- GaN(10-10) slab, initially bare, with F surface coverage of 12.2 atoms per square nanometre, reaction 1/2 F2(g) → F(surface), 0.99 nm² cell: RPBE//r2SCAN+rVV10 (remark: not checked against measurements; a rebuilt layer, which a real surface needn't reach; this coverage is unstable against its neighbours, or a lower structure was missed) average reaction energy from 8.1 per nm² to this coverage -2.49 eV
- monolayer H-terminated Si(110) (one H per top Si atom) after adsorbing 3.2 HCl molecules per nm², reaction HCl(g) → HCl(surface, split or whole), 1.25 nm² cell: RPBE//r2SCAN+rVV10 (remark: r2SCAN+rVV10 missed its lab check on metals; a rebuilt layer, which a real surface needn't reach) average ΔE of reaction over the coverage range from zero to the present coverage -0.40 eV, average reaction energy from 2.4 per nm² to this coverage -0.40 eV
- initially bare Rh(100), after adsorbing 7.0 H per nm², reaction H(g) → H(surface), 1.15 nm² cell: r2SCAN+rVV10 (remark: this method missed its lab check; its electronic state is in doubt) average ΔE of reaction over the coverage range from zero to the present coverage -2.98 eV
- initially bare Au(111), after adsorbing 4.6 O per nm², reaction 1/2 O2(g) → O(surface), 0.87 nm² cell: rev-vdW-DF2//r2SCAN+rVV10 (remark: r2SCAN+rVV10 missed its lab check; a rebuilt layer, which a real surface needn't reach) average ΔE of reaction over the coverage range from zero to the present coverage -0.08 eV, average reaction energy from 3.4 per nm² to this coverage 0.00 eV
- Ge(100)-(2×1):Cl (one Cl on each dimer atom) with 0.8 Cl per nm² replaced by F, reaction Cl(surface) + 1/2 F2(g) → F(surface) + 1/2 Cl2(g), 1.28 nm² cell: r2SCAN+rVV10 (remark: this method missed its lab check on metals) average ΔE of reaction over the coverage range from zero to the present coverage -1.51 eV
- reconstructed hydroxylated tetragonal SrTiO3(001) with SrO termination, μ2-OH bridging two Sr plus lattice OH, after substitution of 6.6 OH/nm² by Br, reaction OH(surface) + 1/2 Br2(g) → Br(surface) + 1/2 O2(g) + 1/2 H2(g), 1.21 nm² cell: RPBE//r2SCAN+rVV10 (remark: not checked against measurements; a rebuilt layer, which a real surface needn't reach) average ΔE of reaction over the coverage range from zero to the present coverage 1.16 eV
- bare ZrO2(001) (monoclinic, rearranged, 5.6 O replaced per nm², 2 F added per O removed), reaction O(surface) + F2(g) → 2 F(surface) + 1/2 O2(g), 1.07 nm² cell: rev-vdW-DF2//r2SCAN+rVV10 (remark: not checked against measurements) average ΔE of reaction over the coverage range from zero to the present coverage -5.14 eV
- rearranged hydroxylated hexagonal La2O3(0001) surface with OH groups, after substitution of Br for 5.0 OH per nm², reaction OH(surface) + HBr(g) → Br(surface) + H2O(g), 1.20 nm² cell: RPBE//r2SCAN+rVV10 (remark: not checked against measurements; a rebuilt layer, which a real surface needn't reach) average ΔE of reaction over the coverage range from zero to the present coverage -0.81 eV, average reaction energy from 2.5 per nm² to this coverage -0.51 eV